calcium sulfate [Pnma] was studied in DFT-r2SCAN, where its density equals 2.70 g/cm³, its energy above competing phases equals 43 meV/atom and its cohesive energy equals 5.08 eV/atom. As measured, CaSO4 (Cmcm) has a cohesive energy of 2887.8 kJ/mol (298 K, standard enthalpy of atomisation). As measured, CaSO4 (anhydrite II, Cmcm) has a density of 2.95 g/cm³.

Ti6InSb [Amm2] was studied in DFT-r2SCAN, where its density equals 6.05 g/cm³, its energy above competing phases equals 4 meV/atom, its cohesive energy equals 4.45 eV/atom and its states at Fermi level equals 0.59 per eV per atom.

Sr3Ni2O5 [Immm] was studied in DFT-r2SCAN, where its density equals 5.64 g/cm³ and its cohesive energy equals 5.11 eV/atom.

Ba₂SnSe₃F₂ [Pnma] was studied in r2SCAN+rVV10, where its density equals 5.48 g/cm³, its energy above competing phases equals -55 meV/atom and its cohesive energy equals 4.66 eV/atom.

Within r2SCAN+rVV10, V3O7(OH) [P21/m] is found to have a density of 3.56 g/cm³, an energy above competing phases of 27 meV/atom and a cohesive energy of 5.63 eV/atom.

Within DFT-r2SCAN, Y2NiZn16 [R3m] is found to have a density of 7.36 g/cm³, an energy above competing phases of 25 meV/atom, a cohesive energy of 2.20 eV/atom and a states at Fermi level of 0.35 per eV per atom.

Within DFT-r2SCAN, NaBaAs [P-62m] is found to have a density of 4.29 g/cm³, an energy above competing phases of -74 meV/atom and a cohesive energy of 3.07 eV/atom.

Within DFT-r2SCAN, LiCr(CO₃)₂ [R-3] is found to have a density of 3.30 g/cm³, an energy above competing phases of -48 meV/atom and a cohesive energy of 5.61 eV/atom.

Within DFT-r2SCAN, calcite-type ScBO3 [R-3c] is found to have a density of 3.44 g/cm³, an energy above competing phases of -24 meV/atom and a cohesive energy of 7.00 eV/atom. As measured, it has a density of 3.45 g/cm³ (calcite type).

Within DFT-r2SCAN, BaNi₂Sb₄ [Fddd] is found to have a density of 6.41 g/cm³, an energy above competing phases of 155 meV/atom, a cohesive energy of 3.45 eV/atom and a states at Fermi level of 0.50 per eV per atom.

Within DFT-r2SCAN, Na₃BiO₃ [I-43m] is found to have a density of 4.88 g/cm³, an energy above competing phases of -78 meV/atom and a cohesive energy of 3.57 eV/atom.

MgAgAs-type ScAuSn was studied in DFT-r2SCAN, where its density equals 8.87 g/cm³, its energy above competing phases equals -167 meV/atom and its cohesive energy equals 4.42 eV/atom.

Within r2SCAN+D4, C13H9N5Cl2 [P-1] is found to have a density of 1.60 g/cm³ and an energy above competing phases of 359 meV/atom.

V₅GaC₂ [Immm] was studied in DFT-r2SCAN, where its density equals 6.39 g/cm³, its energy above competing phases equals 48 meV/atom, its cohesive energy equals 5.66 eV/atom and its states at Fermi level equals 0.39 per eV per atom.

GdFe₂B₂ [I4/mmm] was studied in DFT-r2SCAN, where its density equals 7.85 g/cm³, its energy above competing phases equals 48 meV/atom, its cohesive energy equals 5.45 eV/atom and its states at Fermi level equals 0.33 per eV per atom.

SnVO4 [I41md] was studied in DFT-r2SCAN, where its density equals 5.90 g/cm³, its energy above competing phases equals 49 meV/atom and its cohesive energy equals 5.39 eV/atom.